First-principles data

HSE06 hybrid DFT gives tetragonal Cu$_2$CoBr$_4$(101) surface (I$\bar{4}$2m) (slab thickness = 4.9 Å) an ionization potential (IP) of 6.59 eV.
DFT (PBEsol) gives orthorhombic ordered Na$_{0.8}$Li$_{0.2}$I(100) surface (Immm) (slab thickness = 8.9 Å) an ionization potential (IP) of 5.71 eV.